Computed values

Ga vacancy in the interface region of an Al2O3 overlayer on Ga-terminated GaAs(001), 9.0 Å into the GaAs from interface 2, the lower cation-terminated (001) face of GaAs against Al2O3, at a site bonded to 4 As by HSE (remark: one site in one model; this method missed its lab check) -> isotropic HFCC (75As) of the atom with the largest spin population, charge state -1 185.7 MHz